OH on Se's site in free-standing monolayer GeSe (puckered) / HSE06 hybrid DFT (remark: such values missed their lab check) / trap level Et − Ev (+/-) 0.87 eV / trap depth Ec − Et (+/-) 1.04 eV / (+1/-1) transition level referenced to vacuum -4.25 eV
monoclinic gallium oxide, complex of a substitutional Ca impurity at the Ga site and the Li interstitial, most stable configuration of each charge state / HSEsol (remark: not checked against measurements) / trap level Et − Ev (+/0) 0.45 eV / rate of change with pressure of ET − EV for the (+1/0) level 10 meV/GPa / d[EC − ε(+1/0)]/dP 35 meV/GPa
Ni atom inserted into amorphous ZrSiO4, mean over the most stable site of each cell / DD-PBE0 on r²SCAN geometries (remark: not checked against measurements; a learned potential made the glass; charge or spin leaves the guest in some cells; an electronic state is unsure; this method may prefer other sites) / trap level Et − Ev (3+/2+) 0.99 eV
B-Nb2O5 in C2/c, interstitial Au / r²SCAN with HSE06 band edges (remark: a lower state may be missing; spin-orbit coupling matters here, and is left out; less sure for a partly filled d or f shell; an unsure finite-size correction; the host's gap is unsure) / trap level Et − Ev (5+/3+) 1.49 eV / trap depth Ec − Et (5+/3+) 2.57 eV
Mo-substitutional Pt in freestanding ML 2H-MoSe2 / r²SCAN+rVV10 (remark: such values missed their lab check) / trap level Et − Ev (+/0) 0.19 eV
Fe adatom on free-standing monolayer 2H-MoTe2 / HSE06 hybrid DFT (remark: the defect holds the carrier little better than the perfect sheet does; the same atoms are lower as another defect; a charge is only barely stable; such values missed their lab check) / trap level Et − Ev (0/-) 1.47 eV / trap depth Ec − Et (0/-) 0.10 eV / (0/-1) transition level referenced to vacuum -3.75 eV
alpha-aluminum fluoride, substitutional C impurity at the Al site / DD-RSH-CAM (remark: an unsure finite-size correction; the host's gap may be too wide; this method missed its lab check) / trap level Et − Ev (3-/5-) 13.92 eV / trap depth Ec − Et (3-/5-) 1.61 eV
F on S's site in free-standing monolayer SnS (puckered) / HSE06 hybrid DFT (remark: such values missed their lab check) / trap level Et − Ev (+/-) 1.58 eV / trap depth Ec − Et (+/-) 0.65 eV / (+1/-1) transition level referenced to vacuum -3.63 eV
α-quartz silica in No. 154, complex of a substitutional C impurity at the O site and a substitutional F impurity at the O site, spin-polarized, total moment 1 μB at charge state 0 and 0 μB at charge state -1 / DD-r²SCAN / trap level Et − Ev (0/-) 6.34 eV / trap depth Ec − Et (0/-) 4.24 eV
zinc-blende ZnS in F-43m, interstitial H / DD-RSH-CAM (remark: this method missed its lab check) / trap level Et − Ev (+/-) 2.60 eV / trap depth Ec − Et (+/-) 1.49 eV
Ag atom inserted into amorphous Ta2O5, mean over the most stable site of each cell / DD-PBE0 on r²SCAN geometries (remark: not checked against measurements; a learned potential made the glass; charge or spin leaves the guest in some cells; a charge between them is left out, as it didn't stay on the guest) / trap level Et − Ev (+/-) 4.61 eV
2H-aluminum nitride, complex of a substitutional Zn impurity at the Al site and a N vacancy defect, spin-polarized, total moment 0 μB at charge state 0 and 1 μB at charge state -1 / HISS (remark: this method missed its lab check) / trap level Et − Ev (0/-) 5.47 eV / trap depth Ec − Et (0/-) 1.14 eV
cubic diamond (carbon), complex of a substitutional S dopant and the C self-interstitial, most stable configuration of each charge state / DD-r²SCAN / trap level Et − Ev (2+/+) 0.49 eV / rate of change with pressure of ET − EV for the (+2/+1) level 0 meV/GPa / d[EC − ε(+2/+1)]/dP 5 meV/GPa
InGaZnO4 in P2/m, Li on Zn's site next to Li on Zn's site, with its cations ordered, net spin 0 μB at charge 0 and 1 μB at charge -1, in a metastable form at charge -1 / HISS (remark: this method missed its lab check) / trap level Et − Ev (0/-) 1.37 eV / trap depth Ec − Et (0/-) 2.68 eV
HfZrO4 in Pc, Sr on Hf's site next to Ta on Hf's site, an ordered alloy, in its lowest form at each charge / HSE06 hybrid DFT (remark: the spin is unsure; the pair may not be bound; its two charges lie on unlike sites or axes; not checked against measurements) / trap level Et − Ev (2-/3-) 5.31 eV / rate of change with pressure of ET − EV for the (-2/-3) level 15 meV/GPa / d[EC − ε(-2/-3)]/dP -4 meV/GPa
palladium adatom on free-standing single-layer 1T-SnSe2 / r²SCAN+rVV10 (remark: depends on the cell's size; the adatom has sunk in, nearly as a split interstitial; such values missed their lab check) / trap level Et − Ev (2+/+) -0.52 eV / trap depth Ec − Et (2+/+) 1.63 eV / (+2/+1) transition level referenced to vacuum -6.86 eV